{"formula": "Gd2 Ir2 La1 Mg3 Pt1", "sg": "Amm2", "xc": "r2SCAN", "lanthanum 5d density of states at the Fermi energy per eV per lanthanum atom": 0.76, "lanthanum 4f density of states at the Fermi energy per eV per lanthanum atom": 0.096, "gadolinium 5d density of states at the Fermi energy per eV per gadolinium atom": 0.78, "gadolinium 4f density of states at the Fermi energy per eV per gadolinium atom": 0.034, "iridium 5d density of states at the Fermi energy per eV per iridium atom": 0.29, "platinum 5d density of states at the Fermi energy per eV per platinum atom": 0.12}
{"formula": "SrRhGe", "sg": "P4/nmm", "xc": "r²SCAN+rVV10", "strontium 4d density of states at the Fermi energy per eV per strontium atom": 0.57, "rhodium 4d density of states at the Fermi energy per eV per rhodium atom": 0.30, "germanium 4s density of states at the Fermi energy per eV per germanium atom": 0.049, "germanium 4p density of states at the Fermi energy per eV per germanium atom": 0.26}
{"formula": "rock-salt ZrN", "xc": "r2SCAN", "zirconium 4d density of states at the Fermi energy per eV per zirconium atom": 0.51, "nitrogen 2p density of states at the Fermi energy per eV per nitrogen atom": 0.11}
{"formula": "In1 Nb1 Pd2", "sg": "P4/mmm", "xc": "r2SCAN", "palladium 4d density of states at the Fermi energy per eV per palladium atom": 0.32, "niobium 4d density of states at the Fermi energy per eV per niobium atom": 1.29, "indium 5s density of states at the Fermi energy per eV per indium atom": 0.070, "indium 5p density of states at the Fermi energy per eV per indium atom": 0.38}
{"formula": "Ag4 Ba3 Sn2", "sg": "C2/m", "xc": "r2SCAN", "barium 5d density of states at the Fermi energy per eV per barium atom": 0.39, "silver 4d density of states at the Fermi energy per eV per silver atom": 0.044, "tin 5s density of states at the Fermi energy per eV per tin atom": 0.025, "tin 5p density of states at the Fermi energy per eV per tin atom": 1.02}
{"formula": "Ga11 Pd1 Sr1", "sg": "C2/m", "xc": "r2SCAN", "strontium 4d density of states at the Fermi energy per eV per strontium atom": 0.23, "palladium 4d density of states at the Fermi energy per eV per palladium atom": 0.17, "gallium 4s density of states at the Fermi energy per eV per gallium atom": 0.087, "gallium 4p density of states at the Fermi energy per eV per gallium atom": 0.22}
{"formula": "Al2 Co1 Ru1", "sg": "P4/mmm", "xc": "r2SCAN", "cobalt 3d density of states at the Fermi energy per eV per cobalt atom": 0.73, "ruthenium 4d density of states at the Fermi energy per eV per ruthenium atom": 0.47, "aluminum 3p density of states at the Fermi energy per eV per aluminum atom": 0.14}
{"formula": "Ba2 Pd2 Zn1", "sg": "C2/c", "xc": "r2SCAN", "barium 5d density of states at the Fermi energy per eV per barium atom": 0.78, "palladium 4d density of states at the Fermi energy per eV per palladium atom": 0.16, "zinc 3d density of states at the Fermi energy per eV per zinc atom": 0.007}